Computed values

tetragonal TiMnPd14 (P4/mmm, No. 123), neutral H_{i}, 32-atom supercell, elemental reference states / r2SCAN / formation energy: 0.03 eV
rhombohedral Sr3Ta2O8 (R-3m, No. 166), neutral V_{Sr} (4-fold site), 52-atom supercell, elemental reference states / GAM (remark: doubtful: it includes the strain energy of another functional's geometry) / formation energy: 7.84 eV
rhombohedral InGa2Al4N7 (R3m, No. 160), neutral V_{Al} (site 4 of 4), 42-atom supercell, elemental reference states / mBEEF (remark: doubtful: it includes the strain energy of another functional's geometry) / formation energy: 9.00 eV
cubic NdPd3S4 (Pm-3n, No. 223), neutral V_{Nd}, 32-atom supercell, elemental reference states / vdW-DF2 (remark: doubtful: it includes the strain energy of another functional's geometry) / formation energy: 8.01 eV
monoclinic ZrTiSiGe (Pm, No. 6), neutral V_{Ti} (7-fold site), 32-atom supercell, elemental reference states / PET-MAD-S 1.6 (machine-learned potential) / formation energy: 2.57 eV
monoclinic VMo4Ge3 (C2/c, No. 15), neutral v_{Ge} (next to 2 Ge and 8 Mo), 32-atom supercell, elemental reference states / r2SCAN / formation energy: 0.89 eV
InGa6P5As2 (R3m), neutral Ga vacancy (site 3 of 6), 42-atom cell, from the pure elements / HSE06 (remark: doubtful: it includes the strain energy of another functional's geometry) / formation energy: 2.47 eV
monoclinic Ba2LuInSe5 (P21, No. 4), neutral V_{In}, 36-atom supercell, elemental reference states / PET-OMat-S (machine-learned potential) / formation energy: 2.89 eV
Au9Ag2Sn (P4/mmm), neutral Sn-on-Au antisite (site 3 of 4), 24-atom cell, from the pure elements / HSE06 (remark: doubtful: it includes the strain energy of another functional's geometry) / formation energy: -0.21 eV
monoclinic Zn2GeSiN4 (Pm, No. 6), neutral V_{Zn} (3-fold site), 32-atom supercell, elemental reference states / r2SCAN / formation energy: 4.46 eV
monoclinic Nb6Mo5Pt (C2/m, No. 12), neutral Mo_{Nb} (next to 6 Mo, 6 Nb and 2 Pt), 24-atom supercell, elemental reference states / PBEsol / formation energy: 0.50 eV
V12Al3Ge (Pmmm), neutral V-on-Al antisite (site 2 of 2), 32-atom cell, from the pure elements / rMS-RPBEl (remark: doubtful: it includes the strain energy of another functional's geometry) / formation energy: 0.17 eV
tetragonal La2ScPt4Al3 (P-4m2, No. 115), neutral Sc_{Pt} (site 1 of 3), 30-atom supercell, elemental reference states / PET-OMAD-S (machine-learned potential) / formation energy: 1.51 eV
orthorhombic KThCuS3 (Cmcm, No. 63), neutral Cu_{S} (5-fold site), 36-atom supercell, elemental reference states / vdW-DF2 (remark: doubtful: it includes the strain energy of another functional's geometry) / formation energy: 4.24 eV
monoclinic CuHg2InSe4 (Cm, No. 8), neutral V_{In}, 32-atom supercell, elemental reference states / HSE06 (remark: doubtful: it includes the strain energy of another functional's geometry) / formation energy: 3.88 eV
hexagonal ZrRu6P4 (P-6m2, No. 187), neutral V_{Ru} (4-fold site), 33-atom supercell, elemental reference states / AM05 (remark: doubtful: it includes the strain energy of another functional's geometry) / formation energy: 1.82 eV
Sc5Si2Bi (Fmmm), neutral Sc-on-Bi antisite, 32-atom cell, from the pure elements / PBEsol / formation energy: 3.18 eV
HfNi4Al3 (P4/mmm), neutral Al-on-Hf antisite, 32-atom cell, from the pure elements / HSE06 (remark: doubtful: it includes the strain energy of another functional's geometry) / formation energy: -0.33 eV
tetragonal Fe2Al3 (I4/mmm, No. 139), neutral Al_{Fe}, 25-site supercell, μ_Fe at the Fe-rich limit / LDA (remark: doubtful: it includes the strain energy of another functional's geometry) / formation energy: 1.75 eV
orthorhombic CaMg2Rh (Pnma, No. 62), neutral V_{Ca}, 32-atom supercell, elemental reference states / AM05 (remark: doubtful: it includes the strain energy of another functional's geometry) / formation energy: 2.30 eV
trigonal In8Te3Se4S (P3m1, No. 156), neutral V_{Se} (site 4 of 4), 48-atom supercell, elemental reference states / BEEF-vdW (remark: doubtful: it includes the strain energy of another functional's geometry) / formation energy: 2.02 eV
trigonal ordered HfS0.2Se1.8 (P3m1, No. 156), neutral V_{Se} (site 5 of 9), 45-atom supercell, elemental reference states / r2SCAN+D3(BJ) / formation energy: 4.15 eV
orthorhombic calcium fluoride (CaF2) (Pnma, No. 62), neutral V_{F} (4-fold site), 24-site supercell, μ_Ca at the Ca-rich limit / PBEsol / formation energy: 0.78 eV
CoTeI, neutral Te_{I} in a sheet, 36-atom supercell, elemental reference states / r2SCAN+rVV10 (remark: doubtful: it includes the strain energy of another functional's geometry) / formation energy: 0.90 eV